Computed values

compound  case  functional  remark  decadic logarithm of the 200 °C rate coefficient in s⁻¹  decadic logarithm of the 300 °C rate coefficient in s⁻¹  decadic logarithm of the 400 °C rate coefficient in s⁻¹
subsurface N migration toward the (111) surface of Pt  2.1 N atoms/nm², from its most stable site up to 2.15 Å deep to that on the surface  r2SCAN+rVV10 + harmonic transition-state theory on rescaled rev-vdW-DF2 geometries and vibrations  -  10.6  11.1  11.4
outward diffusion of B at the Cu(111) surface  2.0 B atoms/nm², from its most stable site up to 2.15 Å deep to that on the surface  r2SCAN+rVV10 + harmonic transition-state theory on rescaled rev-vdW-DF2 geometries and vibrations  not checked against measurements  3.1  4.9  6.1